crystal, space group, system, theory, V/N [Å³ per atom]
TiGeSiO6, P2, -2% biaxial strain in the (001) plane, r2SCAN meta-GGA, 16.3
Ni4SiGe3, Pm, at 6 GPa, DFT (PBE), 12.9